[transition-state theory on rev-vdW-DF2//r2SCAN+rVV10] methylated amorphous SiO2 as a model for SiOCH, with 2.8 Si–CH3 nm⁻² and 1.4 OH nm⁻², reaction O-H* + Ge2H6 → O-GeH2(GeH3)* + H2, 1.45 nm² surface unit cell, gas-phase pressure of 10 Pa (remark: not checked against measurements; one patch of a glass that a learned potential made; the slab may have a lower form): log10 of the rate constant of desorption of the gaseous product in s⁻¹ (250 °C) = 13.0